Calculated properties

MoNiRu2 in P4/mmm | r2SCAN | principal EFG component V$_{zz}$ at the Mo site: -1.03 ×10²¹ V/m² | molybdenum electric field gradient (EFG) asymmetry parameter: 0.00 | size of the Mo NMR quadrupolar coupling C$_{Q}$: 0.548 MHz | highest ν$_{NQR}$(Mo): 0.165 MHz | principal EFG component V$_{zz}$ at the Ni site: -0.26 ×10²¹ V/m² | nickel electric field gradient (EFG) asymmetry parameter: 0.00
La$_{3}$Pt$_{2}$In$_{3}$ in P$\bar{6}$2m | r2SCAN | principal EFG component V$_{zz}$ at the La site: 5.11 ×10²¹ V/m² | lanthanum electric field gradient (EFG) asymmetry parameter: 0.49 | size of the La NMR quadrupolar coupling C$_{Q}$: 25.4 MHz | highest ν$_{NQR}$(La): 5.31 MHz | principal EFG component V$_{zz}$ at the In site: -9.35 ×10²¹ V/m² | indium electric field gradient (EFG) asymmetry parameter: 0.40
Ba$_{4}$NTe$_{2}$ in I4/mmm | r2SCAN+rVV10 | principal EFG component V$_{zz}$ at the N site: 1.73 ×10²¹ V/m² | nitrogen electric field gradient (EFG) asymmetry parameter: 0.00 | size of the N NMR quadrupolar coupling C$_{Q}$: 0.857 MHz | highest ν$_{NQR}$(N): 0.643 MHz | principal EFG component V$_{zz}$ at the Te site: -7.72 ×10²¹ V/m² | tellurium electric field gradient (EFG) asymmetry parameter: 0.00
C2H10N2S4W in P212121 | r2SCAN+rVV10 | principal EFG component V$_{zz}$ at the W site: 2.84 ×10²¹ V/m² | tungsten electric field gradient (EFG) asymmetry parameter: 0.03
Li2PaMoO6 in P-1 | r2SCAN | principal EFG component V$_{zz}$ at the Li site: 0.162 ×10²¹ V/m² | lithium electric field gradient (EFG) asymmetry parameter: 0.30 | size of the Li NMR quadrupolar coupling C$_{Q}$: 0.157 MHz | highest ν$_{NQR}$(Li): 0.079 MHz | principal EFG component V$_{zz}$ at the Mo site: 4.19 ×10²¹ V/m² | molybdenum electric field gradient (EFG) asymmetry parameter: 0.46
K$_{2}$Ta$_{3}$Cl$_{9}$ in C2/m | r2SCAN+rVV10 | principal EFG component V$_{zz}$ at the K site: 1.33 ×10²¹ V/m² | potassium electric field gradient (EFG) asymmetry parameter: 0.99 | size of the K NMR quadrupolar coupling C$_{Q}$: 1.94 MHz | highest ν$_{NQR}$(K): 1.11 MHz
Cs2CePd3S6 in Fmmm, orthorhombic | r2SCAN+rVV10 | principal EFG component V$_{zz}$ at the Ce site: -6.59 ×10²¹ V/m² | cerium electric field gradient (EFG) asymmetry parameter: 0.15
P2H4I3 in C2/c | r2SCAN+rVV10 | principal EFG component V$_{zz}$ at the P site: 10.9 ×10²¹ V/m² | phosphorus electric field gradient (EFG) asymmetry parameter: 0.73
Sr$_{2}$RhAg$_{3}$Sn$_{4}$ in P$\bar{4}$m2 | r2SCAN | principal EFG component V$_{zz}$ at the Sr site: -0.81 ×10²¹ V/m² | strontium electric field gradient (EFG) asymmetry parameter: 0.31 | size of the Sr NMR quadrupolar coupling C$_{Q}$: 5.95 MHz | highest ν$_{NQR}$(Sr): 0.984 MHz | principal EFG component V$_{zz}$ at the Rh site: -0.12 ×10²¹ V/m² | rhodium electric field gradient (EFG) asymmetry parameter: 0.00
Cr$_{2}$S$_{3}$ in P$\bar{3}$1c | r2SCAN | principal EFG component V$_{zz}$ at the S site: 3.71 ×10²¹ V/m² | sulfur electric field gradient (EFG) asymmetry parameter: 0.33 | size of the S NMR quadrupolar coupling C$_{Q}$: 6.23 MHz | highest ν$_{NQR}$(S): 3.17 MHz
AgBiGe$_{2}$S$_{6}$ in C2/c | r2SCAN | principal EFG component V$_{zz}$ at the Ge site: -3.04 ×10²¹ V/m² | germanium electric field gradient (EFG) asymmetry parameter: 0.54 | size of the Ge NMR quadrupolar coupling C$_{Q}$: 14.4 MHz | highest ν$_{NQR}$(Ge): 2.35 MHz
Ca$_{2}$Mg$_{3}$In in R$\bar{3}$m | r2SCAN | principal EFG component V$_{zz}$ at the Ca site: -0.94 ×10²¹ V/m² | calcium electric field gradient (EFG) asymmetry parameter: 0.00 | size of the Ca NMR quadrupolar coupling C$_{Q}$: 0.928 MHz | highest ν$_{NQR}$(Ca): 0.199 MHz | principal EFG component V$_{zz}$ at the Mg site: -0.31 ×10²¹ V/m² | magnesium electric field gradient (EFG) asymmetry parameter: 0.23
ZrCoBN in P4/nmm | r2SCAN | principal EFG component V$_{zz}$ at the N site: -0.88 ×10²¹ V/m² | nitrogen electric field gradient (EFG) asymmetry parameter: 0.00 | size of the N NMR quadrupolar coupling C$_{Q}$: 0.435 MHz | highest ν$_{NQR}$(N): 0.326 MHz
La12InGa5 in Immm | r2SCAN | principal EFG component V$_{zz}$ at the In site: 4.54 ×10²¹ V/m² | indium electric field gradient (EFG) asymmetry parameter: 0.24 | size of the In NMR quadrupolar coupling C$_{Q}$: 84.8 MHz | highest ν$_{NQR}$(In): 14.1 MHz
Ba2BiSb2 in Immm | r2SCAN+rVV10 | principal EFG component V$_{zz}$ at the Ba site: 3.33 ×10²¹ V/m² | barium electric field gradient (EFG) asymmetry parameter: 0.26 | size of the Ba NMR quadrupolar coupling C$_{Q}$: 19.0 MHz | highest ν$_{NQR}$(Ba): 9.61 MHz | principal EFG component V$_{zz}$ at the Bi site: -127 ×10²¹ V/m² | bismuth electric field gradient (EFG) asymmetry parameter: 0.30
ScNi$_{2}$Si$_{2}$ in P4/nmm | r2SCAN | principal EFG component V$_{zz}$ at the Sc site: 1.81 ×10²¹ V/m² | scandium electric field gradient (EFG) asymmetry parameter: 0.00 | size of the Sc NMR quadrupolar coupling C$_{Q}$: 9.63 MHz | highest ν$_{NQR}$(Sc): 2.06 MHz
C$_{10}$H$_{18}$Cl$_{4}$N$_{4}$O$_{2}$W in C2/c | r2SCAN+rVV10 | principal EFG component V$_{zz}$ at the W site: -42.0 ×10²¹ V/m² | tungsten electric field gradient (EFG) asymmetry parameter: 0.03 | principal EFG component V$_{zz}$ at the O site: -18.7 ×10²¹ V/m² | oxygen electric field gradient (EFG) asymmetry parameter: 0.90 | size of the O NMR quadrupolar coupling C$_{Q}$: 11.6 MHz | highest ν$_{NQR}$(O): 3.11 MHz
Sr$_{2}$FeRhO$_{6}$ in R$\bar{3}$ | r2SCAN+U | principal EFG component V$_{zz}$ at the Sr site: 1.35 ×10²¹ V/m² | strontium electric field gradient (EFG) asymmetry parameter: 0.00 | size of the Sr NMR quadrupolar coupling C$_{Q}$: 9.94 MHz | highest ν$_{NQR}$(Sr): 1.66 MHz | principal EFG component V$_{zz}$ at the Fe site: 0.19 ×10²¹ V/m² | iron electric field gradient (EFG) asymmetry parameter: 0.00
C$_{5}$H$_{12}$GaN in P2$_{1}$/c | r2SCAN+rVV10 | principal EFG component V$_{zz}$ at the N site: -5.81 ×10²¹ V/m² | nitrogen electric field gradient (EFG) asymmetry parameter: 0.81 | size of the N NMR quadrupolar coupling C$_{Q}$: 2.87 MHz | highest ν$_{NQR}$(N): 2.73 MHz | principal EFG component V$_{zz}$ at the Ga site: -14.1 ×10²¹ V/m² | gallium electric field gradient (EFG) asymmetry parameter: 0.69
Sr$_{3}$AlO$_{4}$F in I4/mcm | r2SCAN | principal EFG component V$_{zz}$ at the Al site: -1.54 ×10²¹ V/m² | aluminum electric field gradient (EFG) asymmetry parameter: 0.00 | size of the Al NMR quadrupolar coupling C$_{Q}$: 5.45 MHz | highest ν$_{NQR}$(Al): 1.64 MHz | principal EFG component V$_{zz}$ at the O site: -2.06 ×10²¹ V/m² | oxygen electric field gradient (EFG) asymmetry parameter: 0.25
V$_{6}$InSb in Pm$\bar{3}$ | r2SCAN | principal EFG component V$_{zz}$ at the V site: -2.74 ×10²¹ V/m² | vanadium electric field gradient (EFG) asymmetry parameter: 0.96 | size of the V NMR quadrupolar coupling C$_{Q}$: 3.44 MHz | highest ν$_{NQR}$(V): 0.664 MHz | principal EFG component V$_{zz}$ at the In site: 2.44 ×10²¹ V/m² | indium electric field gradient (EFG) asymmetry parameter: 0.00
KGaAl$_{2}$I$_{8}$ in P$\bar{3}$ | r2SCAN+rVV10 | principal EFG component V$_{zz}$ at the K site: 0.046 ×10²¹ V/m² | potassium electric field gradient (EFG) asymmetry parameter: 0.00 | size of the K NMR quadrupolar coupling C$_{Q}$: 0.068 MHz | highest ν$_{NQR}$(K): 0.034 MHz | principal EFG component V$_{zz}$ at the Ga site: -0.52 ×10²¹ V/m² | gallium electric field gradient (EFG) asymmetry parameter: 0.00
SrZnIn$_{4}$ in Cmcm | r2SCAN | principal EFG component V$_{zz}$ at the Sr site: -1.20 ×10²¹ V/m² | strontium electric field gradient (EFG) asymmetry parameter: 0.67 | size of the Sr NMR quadrupolar coupling C$_{Q}$: 8.85 MHz | highest ν$_{NQR}$(Sr): 1.42 MHz | principal EFG component V$_{zz}$ at the Zn site: 0.16 ×10²¹ V/m² | zinc electric field gradient (EFG) asymmetry parameter: 0.29
CaLa$_{4}$N$_{4}$ in I4/m | r2SCAN | principal EFG component V$_{zz}$ at the Ca site: 6.17 ×10²¹ V/m² | calcium electric field gradient (EFG) asymmetry parameter: 0.00 | size of the Ca NMR quadrupolar coupling C$_{Q}$: 6.08 MHz | highest ν$_{NQR}$(Ca): 1.30 MHz | principal EFG component V$_{zz}$ at the La site: 14.5 ×10²¹ V/m² | lanthanum electric field gradient (EFG) asymmetry parameter: 0.01
C$_{11}$H$_{19}$NO$_{5}$ in P2$_{1}$ | r2SCAN+rVV10 | principal EFG component V$_{zz}$ at the N site: -9.95 ×10²¹ V/m² | nitrogen electric field gradient (EFG) asymmetry parameter: 0.05 | size of the N NMR quadrupolar coupling C$_{Q}$: 4.92 MHz | highest ν$_{NQR}$(N): 3.76 MHz
Sr$_{2}$MgPt in Cmcm | r2SCAN | principal EFG component V$_{zz}$ at the Sr site: 4.15 ×10²¹ V/m² | strontium electric field gradient (EFG) asymmetry parameter: 0.09 | size of the Sr NMR quadrupolar coupling C$_{Q}$: 30.6 MHz | highest ν$_{NQR}$(Sr): 5.10 MHz | principal EFG component V$_{zz}$ at the Mg site: 1.07 ×10²¹ V/m² | magnesium electric field gradient (EFG) asymmetry parameter: 0.88
Ni$_{5}$Pt$_{6}$Al in C2/m | r2SCAN | principal EFG component V$_{zz}$ at the Al site: -0.82 ×10²¹ V/m² | aluminum electric field gradient (EFG) asymmetry parameter: 0.01 | size of the Al NMR quadrupolar coupling C$_{Q}$: 2.90 MHz | highest ν$_{NQR}$(Al): 0.870 MHz
2H-AgGaO$_{2}$ | r2SCAN | principal EFG component V$_{zz}$ at the Ag site: -17.7 ×10²¹ V/m² | silver electric field gradient (EFG) asymmetry parameter: 0.00 | principal EFG component V$_{zz}$ at the Ga site: 3.13 ×10²¹ V/m² | gallium electric field gradient (EFG) asymmetry parameter: 0.00 | size of the Ga NMR quadrupolar coupling C$_{Q}$: 12.9 MHz | highest ν$_{NQR}$(Ga): 6.46 MHz
Ni$_{6}$PtSb in P$\bar{6}$m2 | r2SCAN | principal EFG component V$_{zz}$ at the Sb site: 2.68 ×10²¹ V/m² | antimony electric field gradient (EFG) asymmetry parameter: 0.00 | size of the Sb NMR quadrupolar coupling C$_{Q}$: 35.2 MHz | highest ν$_{NQR}$(Sb): 10.6 MHz
SrSmInBr$_{6}$ in P$\bar{3}$1c | r2SCAN+rVV10 | principal EFG component V$_{zz}$ at the Sr site: 1.34 ×10²¹ V/m² | strontium electric field gradient (EFG) asymmetry parameter: 0.00 | size of the Sr NMR quadrupolar coupling C$_{Q}$: 9.90 MHz | highest ν$_{NQR}$(Sr): 1.65 MHz | principal EFG component V$_{zz}$ at the In site: 0.95 ×10²¹ V/m² | indium electric field gradient (EFG) asymmetry parameter: 0.00
C$_{9}$H$_{7}$Br$_{2}$NO$_{2}$ in Cc | r2SCAN+rVV10 | principal EFG component V$_{zz}$ at the N site: -7.53 ×10²¹ V/m² | nitrogen electric field gradient (EFG) asymmetry parameter: 0.07 | size of the N NMR quadrupolar coupling C$_{Q}$: 3.72 MHz | highest ν$_{NQR}$(N): 2.85 MHz
Pd$_{9}$CuBi$_{2}$ in P4/mmm | r2SCAN | principal EFG component V$_{zz}$ at the Cu site: -0.48 ×10²¹ V/m² | copper electric field gradient (EFG) asymmetry parameter: 0.00 | size of the Cu NMR quadrupolar coupling C$_{Q}$: 2.55 MHz | highest ν$_{NQR}$(Cu): 1.27 MHz | principal EFG component V$_{zz}$ at the Bi site: -1.14 ×10²¹ V/m² | bismuth electric field gradient (EFG) asymmetry parameter: 0.00